Formula & Symmetry & System & Method & Remark & Surface energy γ [J/m2] \\
\hline
Rb2Pd3S4 (rubidium palladium sulfide) & Fddd & (010) surface plane, d_slab = 8.0 Å & HSE06 & doubtful: it includes the strain energy of another functional's geometry & 0.92 \\
Nb-W-Mo compound Nb2WMo4 & Fmm2 & (100) surface plane, d_slab = 6.3 Å & PBEsol & - & 3.58 \\
Hf2WSi2 & P4/mbm & (100) surface, 16.5 Å film & r2SCAN+SOC & doubtful: it includes the strain energy of another functional's geometry & 2.77 \\
Hf3Si2 (hafnium silicide) & P4/mbm & (101) surface plane, d_slab = 9.6 Å & GAM & doubtful: it includes the strain energy of another functional's geometry & 2.98 \\